Calculated properties

When WF6 adsorbed on a full inhibitor layer of bis(dimethylamino)dimethylsilane (bound by SiMe2(NMe2)2 + H* → SiC4H12N* + C2H7N; 2.1 per nm²), less one molecule per cell, on OH-terminated amorphous SiO₂ (4.1 OH nm⁻²) (1.45 nm² slab cell, gas phase at 10 Pa) is calculated with transition-state theory on optB88-vdW//r2SCAN+rVV10 (remark: not checked against measurements; one patch of a glass that a learned potential made; the reference layer relaxed to a lower form; the slab has a lower form; with estimated vibrations), the log10 of the equilibrium fractional coverage by the intact molecule at 400 °C, ignoring reactions is -8.1.